Relaxed structures from a DFT study of the ligand transfer F* + Hacac → acac* + HF, which hands acac to a top Ga atom (originally bonded to 6 F) on GaF3(01-12) at its sixfold site

They can include metastable forms and reference structures, such as a clean host or a free molecule. Learned potentials proposed many of the starting structures, and made any amorphous part.

A slab (C5F144Ga48H8O2), relaxed in r2SCAN+rVV10 with the first 56 atoms held:
207
Lattice="14.2072 0 0 0.9766 14.1736 0 0 0 27.5" pbc="T T F"
F 6.819 0.623 6
F 13.922 0.623 6
F 3.511 4.167 6.001
F 10.614 4.166 6
F 7.306 7.71 6
F 14.411 7.71 6
F 3.999 11.253 6
F 11.103 11.253 6
F 2.131 0.551 7.268
F 9.235 0.551 7.268
F 4.355 1.89 7.332
F 11.459 1.89 7.331
F 5.927 4.095 7.269
F 13.031 4.095 7.268
F 1.047 5.433 7.332
F 8.151 5.433 7.331
F 2.62 7.638 7.269
F 9.723 7.638 7.268
F 4.843 8.977 7.332
F 11.947 8.977 7.331
F 6.415 11.182 7.269
F 13.519 11.181 7.269
F 1.536 12.52 7.332
F 8.639 12.52 7.331
Ga 0.254 0.226 7.605
Ga 7.357 0.226 7.605
Ga 4.05 3.77 7.606
Ga 11.153 3.77 7.605
Ga 0.742 7.313 7.606
Ga 7.846 7.313 7.605
Ga 4.538 10.857 7.605
Ga 11.642 10.857 7.605
Ga 3.792 0.278 8.02
Ga 10.896 0.278 8.02
Ga 0.484 3.821 8.02
Ga 7.588 3.821 8.02
Ga 4.28 7.365 8.02
Ga 11.384 7.365 8.02
Ga 0.973 10.908 8.02
Ga 8.076 10.908 8.02
F 7.137 2.047 8.249
F 14.241 2.047 8.249
F 2.252 3.317 8.225
F 9.355 3.317 8.225
F 3.829 5.591 8.25
F 10.933 5.591 8.249
F 6.048 6.86 8.226
F 13.151 6.86 8.225
F 7.626 9.134 8.249
F 14.729 9.134 8.25
F 2.74 10.403 8.225
F 9.844 10.403 8.225
F 4.318 12.678 8.249
F 11.421 12.678 8.249
F 6.536 13.947 8.225
F 13.639 13.947 8.225
F 4.572 3.439 9.46
F 11.675 3.448 9.466
F 1.261 6.989 9.466
F 8.374 6.982 9.459
F 12.171 10.533 9.462
F 5.024 10.567 9.511
F 1.75 14.08 9.466
F 8.861 14.078 9.462
F 3.412 0.869 9.711
F 10.521 0.883 9.709
F 7.213 4.422 9.71
F 14.314 4.423 9.709
F 3.897 7.959 9.706
F 11.017 7.966 9.711
F 7.715 11.514 9.708
F 14.825 11.515 9.712
F 5.769 0.885 10.843
F 6.26 7.955 10.848
F 10.064 11.52 10.846
F 12.868 0.894 10.855
F 1.009 2.247 10.873
F 8.115 2.242 10.872
F 2.457 4.431 10.855
F 9.565 4.428 10.858
F 4.807 5.774 10.853
F 11.915 5.787 10.876
F 13.365 7.975 10.866
F 1.5 9.33 10.875
F 8.631 9.32 10.857
F 2.964 11.527 10.944
F 5.295 12.861 10.934
F 12.403 12.878 10.869
Ga 0.465 0.469 11.217
Ga 7.568 0.463 11.213
Ga 4.262 4.005 11.209
Ga 11.368 4.012 11.217
Ga 0.963 7.555 11.219
Ga 8.067 7.554 11.205
Ga 11.86 11.1 11.211
Ga 4.766 11.085 11.326
Ga 4.023 0.469 11.472
Ga 11.128 0.475 11.477
Ga 0.716 4.019 11.478
Ga 7.821 4.014 11.477
Ga 4.515 7.545 11.464
Ga 11.622 7.561 11.482
Ga 1.21 11.108 11.483
Ga 8.323 11.096 11.473
F 2.21 0.065 11.836
F 9.32 0.058 11.826
F 3.727 2.303 11.826
F 10.836 2.304 11.841
F 6.011 3.597 11.827
F 13.115 3.601 11.832
F 0.421 5.846 11.839
F 7.536 5.842 11.836
F 2.703 7.128 11.831
F 9.815 7.134 11.825
F 4.209 9.349 11.846
F 11.33 9.39 11.842
F 6.54 10.63 11.809
F 13.604 10.686 11.821
F 0.899 12.941 11.839
F 8.026 12.928 11.836
F 0.083 1.121 12.981
F 7.206 1.109 12.982
F 3.887 4.639 12.98
F 10.999 4.65 12.988
F 0.6 8.187 12.996
F 7.696 8.185 12.971
F 11.501 11.742 12.982
F 4.501 11.615 13.124
F 11.663 0.136 13.237
F 4.594 0.185 13.213
F 1.25 3.68 13.238
F 8.363 3.673 13.233
F 5.035 7.141 13.212
F 12.168 7.219 13.238
F 1.7 10.753 13.238
F 8.9 10.76 13.213
F 2.464 1.08 14.434
F 6.276 4.575 14.44
F 10.083 8.113 14.422
F 5.336 9.434 14.39
F 6.819 11.664 14.406
F 9.578 1.039 14.456
F 11.953 2.443 14.483
F 4.865 2.451 14.491
F 13.371 4.57 14.467
F 1.529 5.987 14.478
F 8.681 5.976 14.471
F 12.454 9.526 14.492
F 13.857 11.667 14.487
F 2.016 13.089 14.471
F 9.158 13.081 14.477
F 2.961 8.088 14.553
Ga 0.669 0.709 14.662
Ga 7.774 0.697 14.669
Ga 4.472 4.244 14.664
Ga 11.568 4.24 14.676
Ga 1.145 7.785 14.691
Ga 8.286 7.776 14.651
Ga 12.055 11.328 14.672
Ga 5.048 11.238 14.942
Ga 4.793 7.743 15.044
Ga 4.267 0.683 15.056
Ga 11.375 0.678 15.094
Ga 0.969 4.221 15.095
Ga 8.074 4.222 15.086
Ga 11.864 7.766 15.094
Ga 1.459 11.312 15.087
Ga 8.555 11.315 15.07
F 6.653 7.293 15.341
F 3.249 10.823 15.328
F 4.733 13.065 15.311
F 6.134 0.246 15.375
F 13.232 0.258 15.373
F 0.507 2.377 15.444
F 7.617 2.373 15.432
F 2.827 3.794 15.369
F 9.927 3.786 15.38
F 4.32 5.907 15.44
F 11.41 5.914 15.439
F 13.71 7.325 15.395
F 0.964 9.454 15.447
F 8.123 9.454 15.393
F 10.42 10.865 15.36
F 11.893 13.003 15.437
F 3.938 1.212 16.694
F 11.023 1.23 16.709
F 0.631 4.783 16.71
F 7.712 4.781 16.697
F 4.598 8.236 16.729
F 11.465 8.314 16.702
O 5.606 10.776 16.685
F 1.151 11.88 16.714
F 8.314 11.856 16.718
H 6.218 8.874 17.317
H 3.59 12.235 17.593
H 4.96 13.327 17.769
O 7.012 8.747 17.882
C 5.458 11.255 17.866
C 4.53 12.387 18.127
C 7.057 9.636 18.841
C 6.218 10.73 18.924
H 4.33 12.485 19.191
H 9.073 9.385 19.354
C 8.1 9.345 19.851
H 6.218 11.284 19.851
H 7.982 8.33 20.234
H 8.086 10.062 20.666

A slab (C5F144Ga48H8O2), relaxed in r2SCAN+rVV10 with the first 56 atoms held:
207
Lattice="14.2072 0 0 0.9766 14.1736 0 0 0 27.5" pbc="T T F"
F 6.819 0.623 6
F 13.922 0.623 6
F 3.511 4.167 6.001
F 10.614 4.166 6
F 7.306 7.71 6
F 14.411 7.71 6
F 3.999 11.253 6
F 11.103 11.253 6
F 2.131 0.551 7.268
F 9.235 0.551 7.268
F 4.355 1.89 7.332
F 11.459 1.89 7.331
F 5.927 4.095 7.269
F 13.031 4.095 7.268
F 1.047 5.433 7.332
F 8.151 5.433 7.331
F 2.62 7.638 7.269
F 9.723 7.638 7.268
F 4.843 8.977 7.332
F 11.947 8.977 7.331
F 6.415 11.182 7.269
F 13.519 11.181 7.269
F 1.536 12.52 7.332
F 8.639 12.52 7.331
Ga 0.254 0.226 7.605
Ga 7.357 0.226 7.605
Ga 4.05 3.77 7.606
Ga 11.153 3.77 7.605
Ga 0.742 7.313 7.606
Ga 7.846 7.313 7.605
Ga 4.538 10.857 7.605
Ga 11.642 10.857 7.605
Ga 3.792 0.278 8.02
Ga 10.896 0.278 8.02
Ga 0.484 3.821 8.02
Ga 7.588 3.821 8.02
Ga 4.28 7.365 8.02
Ga 11.384 7.365 8.02
Ga 0.973 10.908 8.02
Ga 8.076 10.908 8.02
F 7.137 2.047 8.249
F 14.241 2.047 8.249
F 2.252 3.317 8.225
F 9.355 3.317 8.225
F 3.829 5.591 8.25
F 10.933 5.591 8.249
F 6.048 6.86 8.226
F 13.151 6.86 8.225
F 7.626 9.134 8.249
F 14.729 9.134 8.25
F 2.74 10.403 8.225
F 9.844 10.403 8.225
F 4.318 12.678 8.249
F 11.421 12.678 8.249
F 6.536 13.947 8.225
F 13.639 13.947 8.225
F 4.577 3.439 9.461
F 11.672 3.444 9.463
F 1.231 7.023 9.51
F 8.376 6.989 9.461
F 5.065 10.535 9.463
F 12.162 10.536 9.466
F 1.753 14.07 9.46
F 8.855 14.078 9.466
F 3.418 0.878 9.711
F 10.518 0.879 9.709
F 7.215 4.423 9.71
F 14.315 4.413 9.709
F 3.918 7.972 9.707
F 11.028 7.974 9.71
F 7.702 11.513 9.709
F 14.802 11.498 9.712
F 6.268 7.978 10.843
F 2.95 11.514 10.846
F 5.768 0.885 10.861
F 12.868 0.885 10.855
F 1.014 2.23 10.86
F 8.116 2.244 10.876
F 2.464 4.414 10.852
F 9.565 4.428 10.859
F 4.834 5.777 10.86
F 11.911 5.786 10.869
F 13.377 7.984 10.942
F 1.502 9.318 10.935
F 8.609 9.336 10.868
F 10.05 11.522 10.856
F 5.298 12.873 10.873
F 12.397 12.876 10.873
Ga 0.466 0.462 11.209
Ga 7.572 0.469 11.217
Ga 4.269 4.011 11.208
Ga 11.372 4.011 11.214
Ga 8.065 7.557 11.21
Ga 4.75 11.094 11.213
Ga 11.854 11.098 11.217
Ga 0.972 7.54 11.325
Ga 4.024 0.47 11.479
Ga 11.127 0.475 11.478
Ga 0.72 4.001 11.474
Ga 7.822 4.019 11.478
Ga 4.528 7.554 11.47
Ga 11.622 7.563 11.477
Ga 1.205 11.099 11.475
Ga 8.309 11.106 11.477
F 2.215 0.051 11.829
F 9.318 0.056 11.831
F 3.74 2.299 11.838
F 10.832 2.301 11.838
F 6.016 3.595 11.829
F 13.113 3.579 11.821
F 0.415 5.808 11.849
F 7.533 5.848 11.839
F 2.746 7.088 11.811
F 9.809 7.143 11.819
F 4.232 9.385 11.838
F 11.313 9.394 11.84
F 6.502 10.688 11.828
F 13.598 10.694 11.837
F 0.908 12.933 11.828
F 8.017 12.934 11.842
F 0.091 1.094 12.98
F 7.202 1.105 12.99
F 3.901 4.643 12.977
F 10.995 4.642 12.983
F 7.707 8.201 12.979
F 4.388 11.742 12.983
F 11.471 11.746 12.981
F 0.709 8.074 13.123
F 4.564 0.128 13.237
F 11.659 0.133 13.238
F 1.253 3.61 13.221
F 8.354 3.674 13.237
F 5.11 7.22 13.211
F 12.12 7.205 13.231
F 1.775 10.819 13.218
F 8.843 10.769 13.237
F 2.478 1.029 14.444
F 13.37 4.553 14.446
F 1.56 5.901 14.418
F 3.029 8.13 14.403
F 13.852 11.708 14.436
F 9.576 1.026 14.465
F 4.861 2.434 14.469
F 11.955 2.435 14.48
F 6.272 4.561 14.476
F 8.655 5.98 14.466
F 10.066 8.116 14.479
F 5.372 9.547 14.478
F 12.43 9.541 14.479
F 6.76 11.676 14.46
F 2.046 13.082 14.504
F 9.133 13.075 14.491
Ga 0.672 0.702 14.666
Ga 7.772 0.699 14.678
Ga 4.467 4.231 14.663
Ga 11.571 4.237 14.671
Ga 8.265 7.78 14.667
Ga 4.956 11.337 14.671
Ga 12.058 11.336 14.662
Ga 1.263 7.707 14.939
Ga 4.273 0.681 15.09
Ga 11.38 0.676 15.096
Ga 0.972 4.214 15.064
Ga 8.08 4.221 15.092
Ga 4.774 7.787 15.058
Ga 11.875 7.755 15.074
Ga 1.448 11.315 15.064
Ga 8.557 11.306 15.095
F 13.672 7.279 15.324
F 0.935 9.524 15.312
F 13.236 0.243 15.372
F 6.129 0.251 15.381
F 0.519 2.361 15.438
F 7.617 2.372 15.443
F 2.835 3.77 15.375
F 9.928 3.769 15.365
F 4.304 5.924 15.386
F 11.39 5.901 15.44
F 6.628 7.319 15.357
F 8.102 9.455 15.431
F 3.318 10.878 15.375
F 10.414 10.884 15.373
F 4.796 13.007 15.442
F 11.893 13.003 15.443
F 3.916 1.244 16.702
F 11.036 1.232 16.712
F 0.595 4.693 16.706
F 7.755 4.787 16.707
O 1.823 7.287 16.716
F 4.502 8.293 16.71
F 11.554 8.311 16.706
F 1.107 11.82 16.707
F 8.206 11.851 16.713
H 2.962 6.031 17.117
H 13.69 8.52 17.467
O 3.26 5.415 17.826
H 0.834 9.613 17.754
C 1.34 7.559 17.886
C 14.586 8.672 18.073
C 2.629 5.737 18.922
C 1.74 6.795 18.989
H 14.289 8.755 19.115
H 2.677 3.842 19.827
H 1.301 7.025 19.947
C 2.947 4.87 20.078
H 4.023 4.88 20.263
H 2.416 5.18 20.973

A slab (C5F143Ga48H7O2), relaxed in r2SCAN+rVV10 with the first 56 atoms held:
205
Lattice="14.2072 0 0 0.9766 14.1736 0 0 0 27.5" pbc="T T F"
F 6.819 0.623 6
F 13.922 0.623 6
F 3.511 4.167 6.001
F 10.614 4.166 6
F 7.306 7.71 6
F 14.411 7.71 6
F 3.999 11.253 6
F 11.103 11.253 6
F 2.131 0.551 7.268
F 9.235 0.551 7.268
F 4.355 1.89 7.332
F 11.459 1.89 7.331
F 5.927 4.095 7.269
F 13.031 4.095 7.268
F 1.047 5.433 7.332
F 8.151 5.433 7.331
F 2.62 7.638 7.269
F 9.723 7.638 7.268
F 4.843 8.977 7.332
F 11.947 8.977 7.331
F 6.415 11.182 7.269
F 13.519 11.181 7.269
F 1.536 12.52 7.332
F 8.639 12.52 7.331
Ga 0.254 0.226 7.605
Ga 7.357 0.226 7.605
Ga 4.05 3.77 7.606
Ga 11.153 3.77 7.605
Ga 0.742 7.313 7.606
Ga 7.846 7.313 7.605
Ga 4.538 10.857 7.605
Ga 11.642 10.857 7.605
Ga 3.792 0.278 8.02
Ga 10.896 0.278 8.02
Ga 0.484 3.821 8.02
Ga 7.588 3.821 8.02
Ga 4.28 7.365 8.02
Ga 11.384 7.365 8.02
Ga 0.973 10.908 8.02
Ga 8.076 10.908 8.02
F 7.137 2.047 8.249
F 14.241 2.047 8.249
F 2.252 3.317 8.225
F 9.355 3.317 8.225
F 3.829 5.591 8.25
F 10.933 5.591 8.249
F 6.048 6.86 8.226
F 13.151 6.86 8.225
F 7.626 9.134 8.249
F 14.729 9.134 8.25
F 2.74 10.403 8.225
F 9.844 10.403 8.225
F 4.318 12.678 8.249
F 11.421 12.678 8.249
F 6.536 13.947 8.225
F 13.639 13.947 8.225
F 4.577 3.438 9.46
F 11.671 3.446 9.465
F 1.234 7.018 9.498
F 8.378 6.988 9.46
F 5.067 10.535 9.461
F 12.161 10.537 9.468
F 1.751 14.071 9.462
F 8.854 14.078 9.467
F 3.419 0.878 9.711
F 10.518 0.877 9.711
F 7.218 4.421 9.712
F 14.312 4.414 9.707
F 3.921 7.973 9.707
F 11.028 7.968 9.714
F 7.704 11.513 9.71
F 14.804 11.498 9.713
F 2.464 4.414 10.85
F 6.27 7.974 10.843
F 2.951 11.513 10.849
F 5.769 0.884 10.863
F 12.867 0.886 10.857
F 1.012 2.231 10.857
F 8.116 2.242 10.881
F 9.565 4.428 10.863
F 4.833 5.774 10.852
F 11.912 5.787 10.878
F 13.373 7.984 10.93
F 1.504 9.321 10.925
F 8.611 9.336 10.867
F 10.051 11.522 10.861
F 5.298 12.872 10.875
F 12.397 12.876 10.877
Ga 0.466 0.463 11.212
Ga 7.572 0.467 11.22
Ga 4.269 4.011 11.207
Ga 11.371 4.011 11.217
Ga 8.068 7.556 11.208
Ga 4.751 11.092 11.211
Ga 11.855 11.098 11.22
Ga 0.97 7.542 11.302
Ga 4.023 0.471 11.48
Ga 11.127 0.475 11.48
Ga 0.719 4.002 11.47
Ga 7.823 4.018 11.482
Ga 4.528 7.549 11.471
Ga 11.624 7.563 11.487
Ga 1.206 11.099 11.48
Ga 8.311 11.104 11.479
F 2.216 0.052 11.828
F 9.318 0.055 11.833
F 3.74 2.301 11.839
F 10.831 2.302 11.84
F 6.015 3.595 11.83
F 13.112 3.58 11.822
F 0.409 5.813 11.835
F 7.536 5.847 11.84
F 2.738 7.083 11.792
F 9.81 7.144 11.826
F 4.237 9.382 11.834
F 11.313 9.394 11.842
F 6.503 10.688 11.829
F 13.6 10.692 11.838
F 0.908 12.933 11.828
F 8.018 12.933 11.846
F 0.09 1.096 12.983
F 7.201 1.102 12.996
F 10.994 4.644 12.99
F 3.9 4.651 12.977
F 7.713 8.207 12.975
F 4.385 11.736 12.981
F 11.471 11.745 12.987
F 0.689 8.102 13.093
F 4.565 0.131 13.236
F 11.658 0.137 13.242
F 1.259 3.604 13.211
F 8.355 3.669 13.241
F 5.112 7.19 13.203
F 12.125 7.213 13.245
F 1.768 10.819 13.227
F 8.842 10.768 13.243
F 1.558 5.907 14.334
F 3.06 8.187 14.264
F 2.477 1.035 14.438
F 13.373 4.552 14.441
F 13.848 11.708 14.443
F 9.57 1.024 14.462
F 4.858 2.44 14.478
F 11.943 2.442 14.489
F 6.273 4.561 14.457
F 8.652 5.975 14.467
F 10.068 8.099 14.515
F 5.35 9.527 14.481
F 12.428 9.542 14.476
F 6.756 11.656 14.466
F 2.038 13.089 14.502
F 9.122 13.071 14.517
Ga 0.67 0.712 14.673
Ga 7.769 0.701 14.685
Ga 4.471 4.243 14.661
Ga 11.572 4.244 14.677
Ga 8.259 7.773 14.662
Ga 4.949 11.327 14.667
Ga 12.056 11.335 14.67
Ga 1.28 7.716 14.866
Ga 0.987 4.237 15.042
Ga 4.268 0.681 15.089
Ga 11.375 0.677 15.1
Ga 8.074 4.223 15.097
Ga 4.714 7.774 15.051
Ga 11.9 7.762 15.101
Ga 1.44 11.318 15.08
Ga 8.553 11.296 15.104
F 6.603 7.314 15.318
F 13.711 7.295 15.341
F 0.942 9.523 15.337
F 6.124 0.253 15.386
F 13.233 0.261 15.378
F 0.527 2.382 15.432
F 2.844 3.792 15.378
F 9.923 3.792 15.382
F 4.333 5.928 15.433
F 8.093 9.443 15.437
F 3.317 10.875 15.388
F 10.409 10.882 15.38
F 4.797 13.002 15.431
F 11.887 13.005 15.445
F 7.619 2.374 15.455
F 11.417 5.904 15.459
O 2.196 7.414 16.46
F 3.908 1.231 16.703
F 11.017 1.231 16.713
F 0.633 4.762 16.674
F 7.705 4.81 16.701
F 11.584 8.327 16.725
F 8.188 11.814 16.729
F 1.116 11.862 16.709
O 4.704 8.429 16.763
C 2.06 7.536 17.724
H 14.28 8.234 17.88
C 4.446 8.127 17.998
H 14.465 6.501 18.072
C 0.707 7.463 18.327
C 3.213 7.731 18.498
H 6.393 7.642 18.643
H 6.008 9.349 18.76
C 5.602 8.347 18.916
H 0.733 7.6 19.404
H 3.116 7.666 19.572
H 5.341 8.204 19.961

A slab (C5F143Ga48H7O2), relaxed in r2SCAN+rVV10 with the first 56 atoms held:
205
Lattice="14.2072 0 0 0.9766 14.1736 0 0 0 27.5" pbc="T T F"
F 6.819 0.623 6
F 13.922 0.623 6
F 3.511 4.167 6.001
F 10.614 4.166 6
F 7.306 7.71 6
F 14.411 7.71 6
F 3.999 11.253 6
F 11.103 11.253 6
F 2.131 0.551 7.268
F 9.235 0.551 7.268
F 4.355 1.89 7.332
F 11.459 1.89 7.331
F 5.927 4.095 7.269
F 13.031 4.095 7.268
F 1.047 5.433 7.332
F 8.151 5.433 7.331
F 2.62 7.638 7.269
F 9.723 7.638 7.268
F 4.843 8.977 7.332
F 11.947 8.977 7.331
F 6.415 11.182 7.269
F 13.519 11.181 7.269
F 1.536 12.52 7.332
F 8.639 12.52 7.331
Ga 0.254 0.226 7.605
Ga 7.357 0.226 7.605
Ga 4.05 3.77 7.606
Ga 11.153 3.77 7.605
Ga 0.742 7.313 7.606
Ga 7.846 7.313 7.605
Ga 4.538 10.857 7.605
Ga 11.642 10.857 7.605
Ga 3.792 0.278 8.02
Ga 10.896 0.278 8.02
Ga 0.484 3.821 8.02
Ga 7.588 3.821 8.02
Ga 4.28 7.365 8.02
Ga 11.384 7.365 8.02
Ga 0.973 10.908 8.02
Ga 8.076 10.908 8.02
F 7.137 2.047 8.249
F 14.241 2.047 8.249
F 2.252 3.317 8.225
F 9.355 3.317 8.225
F 3.829 5.591 8.25
F 10.933 5.591 8.249
F 6.048 6.86 8.226
F 13.151 6.86 8.225
F 7.626 9.134 8.249
F 14.729 9.134 8.25
F 2.74 10.403 8.225
F 9.844 10.403 8.225
F 4.318 12.678 8.249
F 11.421 12.678 8.249
F 6.536 13.947 8.225
F 13.639 13.947 8.225
F 4.583 3.425 9.461
F 11.669 3.447 9.468
F 1.237 7.011 9.494
F 8.367 6.98 9.46
F 12.163 10.537 9.462
F 5.041 10.554 9.479
F 1.755 14.086 9.464
F 8.859 14.093 9.471
F 3.426 0.874 9.716
F 10.521 0.886 9.71
F 7.203 4.412 9.717
F 14.319 4.413 9.711
F 3.922 7.914 9.717
F 11.021 7.974 9.707
F 7.721 11.528 9.703
F 14.8 11.525 9.701
F 8.624 9.332 10.846
F 10.053 11.53 10.845
F 5.77 0.884 10.877
F 12.871 0.912 10.859
F 1.022 2.249 10.871
F 8.107 2.255 10.912
F 2.473 4.417 10.868
F 9.555 4.423 10.885
F 4.829 5.75 10.884
F 11.912 5.785 10.862
F 6.258 7.96 10.898
F 13.376 7.988 10.906
F 1.487 9.334 10.885
F 2.95 11.551 10.881
F 5.291 12.856 10.88
F 12.4 12.889 10.87
Ga 0.467 0.475 11.214
Ga 7.574 0.463 11.226
Ga 4.266 3.991 11.199
Ga 11.375 4.016 11.217
Ga 8.074 7.564 11.202
Ga 11.852 11.106 11.21
Ga 0.972 7.56 11.288
Ga 4.74 11.081 11.272
Ga 4.026 0.438 11.48
Ga 11.134 0.483 11.479
Ga 0.72 4.018 11.48
Ga 7.811 4.031 11.486
Ga 4.516 7.529 11.508
Ga 11.629 7.569 11.47
Ga 1.2 11.116 11.457
Ga 8.317 11.101 11.473
F 4.137 9.354 11.739
F 2.213 0.064 11.839
F 9.324 0.07 11.837
F 10.833 2.311 11.843
F 13.119 3.592 11.837
F 0.407 5.825 11.835
F 7.535 5.855 11.846
F 2.721 7.071 11.813
F 9.818 7.128 11.805
F 11.312 9.397 11.834
F 6.521 10.665 11.778
F 13.591 10.698 11.814
F 8.023 12.932 11.846
F 15.096 12.956 11.82
F 3.753 2.281 11.85
F 6.005 3.606 11.875
F 0.109 1.139 12.983
F 7.209 1.104 13
F 3.913 4.601 13.021
F 10.984 4.647 12.987
F 7.755 8.206 12.969
F 11.466 11.765 12.968
F 0.712 8.136 13.076
F 4.464 11.671 13.062
F 4.578 0.013 13.221
F 11.67 0.164 13.245
F 1.313 3.654 13.231
F 12.168 7.203 13.206
F 1.725 10.818 13.192
F 8.865 10.764 13.229
F 8.231 3.739 13.304
F 5.012 7.064 13.261
F 5.431 9.45 13.842
F 4.94 2.237 14.344
F 1.601 5.963 14.328
F 13.395 4.584 14.414
F 10.14 8.112 14.386
F 3.073 8.323 14.388
F 12.46 9.569 14.446
F 13.843 11.773 14.369
F 9.184 13.075 14.439
F 2.533 0.986 14.46
F 9.584 1.068 14.478
F 11.978 2.468 14.489
F 6.795 11.551 14.526
F 2.011 13.123 14.472
Ga 4.499 3.944 14.592
F 8.635 5.994 14.557
Ga 8.358 7.834 14.648
Ga 12.074 11.365 14.645
Ga 0.703 0.747 14.664
Ga 7.796 0.689 14.68
Ga 11.594 4.265 14.667
F 6.116 4.663 14.799
Ga 5.006 11.068 14.792
Ga 1.287 7.784 14.856
Ga 0.998 4.319 15.038
Ga 4.871 8.067 14.984
Ga 1.406 11.356 15.037
Ga 4.302 0.454 15.08
Ga 11.4 0.703 15.105
Ga 11.936 7.784 15.057
Ga 8.6 11.332 15.105
Ga 8.103 4.224 15.163
F 13.71 7.287 15.28
F 6.697 7.486 15.318
F 0.873 9.562 15.326
F 3.211 10.889 15.274
F 6.182 0.16 15.383
F 13.266 0.338 15.397
F 0.647 2.431 15.409
F 7.581 2.379 15.436
F 9.944 3.78 15.363
F 11.414 5.92 15.431
F 10.458 10.901 15.374
F 11.914 13.036 15.438
F 2.974 3.992 15.497
F 8.247 9.474 15.486
F 4.845 12.842 15.481
F 5.149 9.668 16.134
O 4.415 6.808 16.248
O 1.893 7.32 16.535
F 4.018 1.234 16.617
F 11.029 1.266 16.712
F 0.637 4.757 16.682
F 11.536 8.327 16.67
F 1.038 11.876 16.672
F 8.319 11.938 16.717
F 7.815 4.732 16.804
C 4.483 7.057 17.547
C 2.122 7.719 17.712
H 6.325 6.025 17.836
H 6.44 7.773 17.876
H 1.07 9.504 18.076
C 5.819 6.926 18.186
H 14.295 8.051 18.221
C 3.385 7.453 18.283
C 1.07 8.471 18.445
H 5.749 6.932 19.271
H 3.531 7.663 19.332
H 1.248 8.491 19.517
